reaction Ru(CH3)Cp(CO)2* → Ru(CH3)(CO)2* + (Cp)* on Ru(0001) precovered with 7.5 NH per nm², slab cell with a surface area of 1.59 nm²
functional: rev-vdW-DF2
remark: the layer has a lower arrangement that the search missed; DFT didn't follow the whole path; an earlier saddle may be higher
Ru-C distance in the transition state (breaking bond): 3.27 Å
magnitude of the transition state's imaginary frequency (rigid slab): 137 cm-1
net Bader charge on the adsorbate in the transition state: -1.14 e
zero-point correction to the forward barrier: -0.13 eV

reaction RuCp2* → Ru(Cp)* + (Cp)* on Al-terminated RuAl(100) precovered with 16.1 H per nm², slab cell with a surface area of 1.61 nm²
functional: rev-vdW-DF2
remark: the saddle is mainly another motion than the bond's breaking
Ru-C distance in the transition state (breaking bond): 2.27 Å
magnitude of the transition state's imaginary frequency (rigid slab): 79 cm-1
net Bader charge on the adsorbate in the transition state: -1.30 e
zero-point correction to the forward barrier: -0.15 eV